DFT results

With PBE, we obtain for a substitutional In impurity at the Si site (In_Si) in HfSiN₂O (space group P2₁) (1 in every 6 substituted) an energy of substitution of 5.45 eV.
Calculations on TiGeSi (space group Imm2) with vdW-DF-C09 yield an electronic density of states near the Fermi level (within about 0.2 eV) of 0.518 states/eV per atom and a mean magnitude of the group velocity on the Fermi surface of 5.747 10⁵ m/s.
Calculations on Si6SnC5 (space group P31m) with PBEsol (remark: doubtful) yield a static dielectric constant κ of 16.8.
With PBE, we obtain for a neutral vacant In site (Vac_In) (site 1 of 3) in InAlN₂ (space group P3m1) (calculated in a cell of 36 atoms) an average outward displacement of the defect's nearest neighbors of 0.100 angstrom and a max. displacement of host atoms of 0.123 angstrom.
Calculations on a substitutional B impurity at the N site (B_N) (site 2 of 4) in Nb₃V₂CN₄ (space group Amm2) (dopant: B, 12.5%) with PBEsol yield an electronic density of states near the Fermi level (within about 0.4 eV) of 0.504 states/eV per atom.
With PW91, we obtain for the (11-20) surface of SrAuBi (space group P63/mmc) (9.8 Å film) a CBM depth below vacuum of 3.54 eV.
With LDA, we obtain for a neutral Pd antisite on the Au site (Pd_Au) in PdAu (space group R-3m) (in the palladium-rich limit, using a cell of 32 atoms) (remark: doubtful) a formation energy E_f of 0.04 eV.
With WC, we obtain for a substitutional Si impurity at the B site (Si_B) in dolomite-type MgB₂SnO₆ (dopant: Si, 25%) (remark: doubtful) a net μ_spin per cell of 0.433 Bohr magnetons and a highest spin moment of any atom of 0.068 Bohr magnetons.
With HSE06@PBE, we obtain for a two-dimensional (2D) nanosheet of 2H-GaS (3-layer) a CBM depth below vacuum of 3.73 eV.
Calculations on a (010)-oriented surface of Pt₆STe₅ (space group Cm) (thickness t = 5.8 Å) with PBEsol yield a theoretical band-gap energy of 0.00 eV.
With PBE, we obtain for a neutral B interstitial (Bᵢ) in ThCr2Si2-type BaPd₂As₂ (space group I4/mmm) (calculated in a cell of 25 atoms) a max. displacement of host atoms of 0.508 angstrom.
Calculations on a neutral vacant Zn site (Vac_Zn) (site 4 of 5) in CaZn₅O₆ (space group P3m1) (calculated in a cell of 36 atoms) with r²SCAN+D3(BJ)-ATM (remark: doubtful: the moment doesn't fit the electron count, so bands are partly filled on this k-mesh) yield a net μ_spin per cell of 1.749 Bohr magnetons and a highest spin moment of any atom of 0.315 Bohr magnetons.